Compound; Symmetry; System; Method; Remark; Result
indium monotelluride; P6₃/mmc, no. 194; -; PBE+D3(BJ); -; "C33 37.51 GPa; C44 9.50 GPa; Hill-averaged Poisson ratio 0.262"
ordered GeS₀.₂₅Se₁.₇₅; C2, no. 5; +1% biaxial strain parallel to (010); PBE+D3(BJ); doubtful: it relaxed to a cell whose proportions differ from the given one's by over 8%; me* 0.50 m_e
GaAl₂ScO₆; R3, no. 146; shear strain of +3.38% between the [11̄00] and [0001] directions; r²SCAN; -; me* 0.49 m_e
IrTiSi₂; P2₁/m, no. 11; -1% biaxial strain parallel to (001); PET-MAD-S 1.6 (machine-learned potential); -; average volume per atom 14.0 Å³ per atom
Mg2CoBiO6; Cmcm; -; r²SCAN; -; net spin moment 0.00 μB per atom
zinc indium sulfide; -; sheet, +3% uniaxial strain along the shortest lattice vector; PBE; -; calculated VBM–CBM gap 0.00 eV
NbWS4; P-6m2; -; MS2; -; density of electronic states g(E) within roughly 0.2 eV on either side of the Fermi level 0.417 states/eV per atom
magnesium oxide; -; 4.5 GPa; TPSS; -; hole effective mass (harmonic mean over directions) 0.880 m_e
MoSeTe; P63mc; +1% biaxial strain in the (0001) plane, other dimensions held; r²SCAN; -; calculated lowest direct bandgap 1.290 eV
bismuth phosphate; Cmcm, no. 63; 6 GPa; HSE06@PBE; -; calculated lowest direct bandgap 5.686 eV
Ga₂InSb₃; Imm2, no. 44; -; PET-MAD-S 1.6 (machine-learned potential); -; θD from elastic constants 227.3 K
YO; F-43m; +2% biaxial strain in the (110) plane, other dimensions held; PBE; -; "density of electronic states g(E) within roughly 0.2 eV on either side of the Fermi level 0.808 states/eV per atom; Fermi velocity averaged over the Fermi surface 3.765 10⁵ m/s; strain-induced change in total energy 11.03 meV atom⁻¹; ⟨σ∥⟩ (tension positive) 4.506 GPa"
NaBaFeO3; Cmce; -; PBE+U; -; "cell parameter a 5.849 Å; unit-cell edge length b 11.32 Å; lattice parameter c 12.90 Å"
PdPtSe₃S; P2₁, no. 4; -; rev-vdW-DF2; -; hole effective mass (harmonic mean over directions) 0.616 m_e
MgCdSe2; P3m1; -; HSE06; -; calculated VBM–CBM gap 2.27 eV
ordered ZnS₀.₅Te₀.₅; P3m1, no. 156; -1.5% biaxial strain parallel to (112̄0); PBEsol; -; lowest zone-center optical phonon frequency (negative if imaginary) 42.78 cm⁻¹